When Sc2CO [P-6m2] is calculated with PBE, the ΔH_f is -1.79 eV/atom. When TiRu3Al6 [Amm2] is calculated with PBE+rVV10L (remark: doubtful: it includes the strain energy of another functional's geometry), the ΔH_f is -0.52 eV/atom. We ran MACE-MPA-0 (machine-learned potential) on K6CTe [P-6m2] and found that its ΔH_f is 0.22 eV/atom. When Ta2S5 [P2/m] is calculated with r2SCAN, the ΔH_f is -0.76 eV/atom. We ran r2SCAN on Li2LaGa [Fm-3m] and found that its ΔH_f is -0.31 eV/atom. We ran LDA on MgAl [Fd-3m] (remark: doubtful: it includes the strain energy of another functional's geometry) and found that its ΔH_f is 0.04 eV/atom. We ran PBEsol on NdAuAl [P6_3/mmc] and found that its ΔH_f is -0.68 eV/atom. When BaSrScTaO6 [P4/nmm] is calculated with PW91 (remark: doubtful: it includes the strain energy of another functional's geometry), the ΔH_f is -3.35 eV/atom. We ran PBE on Li2TiMoO6 [P4/mmm] and found that its ΔH_f is -2.24 eV/atom. When BaCaNb2O6 [P4/mmm] is calculated with LDA (remark: doubtful: it includes the strain energy of another functional's geometry), the ΔH_f is -3.23 eV/atom. We ran PBE on GaAlTeO6 [P-421m] and found that its ΔH_f is -1.76 eV/atom. When Hf4ZrTa5Si6 [P3] is calculated with PET-OMAD-S (machine-learned potential), the ΔH_f is -0.69 eV/atom. We ran MACE-MPA-0 (machine-learned potential) on Ga2PN [P-4m2] and found that its ΔH_f is -0.23 eV/atom. We ran PBE on CuScO2 [P4/mmm] and found that its ΔH_f is -1.78 eV/atom. We ran LAK on Zr2GeSiO8 [C2/m] and found that its ΔH_f is -2.92 eV/atom. We ran PBEsol on SnGeS3Se [Ima2] and found that its ΔH_f is -0.32 eV/atom.